Simulation summary

Ti₆SnTe₂ [P6̄2m, no. 189] by SCAN => formation energy from the elements -0.4 eV atom⁻¹
MgCd₃Pd₆Si₂ [R3m, no. 160] by PET-MAD-S 1.6 (machine-learned potential) => formation energy from the elements -0.5 eV atom⁻¹
GaB4N3P2 [Imm2] by PET-MAD-S 1.6 (machine-learned potential) => formation energy from the elements -0.2 eV atom⁻¹
TaMoW₃ [I4mm, no. 107] by rMS-RPBEl (remark: doubtful: it includes the strain energy of another functional's geometry) => formation energy from the elements -0.1 eV atom⁻¹
PtCo₂Si₂ [P4/mbm, no. 127] by GGA-PBEsol => formation energy from the elements -0.6 eV atom⁻¹
K2CdZnP2 [P-6m2] by HSE06 hybrid DFT => formation energy from the elements -0.4 eV atom⁻¹
LiCdBiF₆ [P3, no. 143] by r2SCAN meta-GGA => formation energy from the elements -2.7 eV atom⁻¹
RbCuO [I4/mmm, no. 139] by GGA-PBEsol => formation energy from the elements -1.0 eV atom⁻¹
NbNi₅ [Cmmm, no. 65] by vdW-DF-C09 (remark: doubtful: it includes the strain energy of another functional's geometry) => formation energy from the elements -0.2 eV atom⁻¹
MnAuNi [I4mm, no. 107] by PET-OMat-S (machine-learned potential) (remark: not the ground state) => formation energy from the elements -0.1 eV atom⁻¹
Sc3Sb2Se [P-3m1] by r2SCAN meta-GGA => formation energy from the elements -1.4 eV atom⁻¹
Ag₈BC₃ [Pm3̄m, no. 221] by GGA-PBEsol => formation energy from the elements 1.3 eV atom⁻¹